DFT results

Formula  Symmetry  Theory  4p-projected electron count per Ga site in the occupied bands  Gallium 4p band centre (filled states only, Fermi level at zero) [eV]
Ag-Au-Ga compound AgAu6Ga2  Amm2  r²SCAN  2.3  -4.20